The F interstitial in ζ-niobia was studied in DD-RSH-CAM (remark: this charge state isn't settled), where its d_min(F–Nb), q = +5 equals 1.97 Å.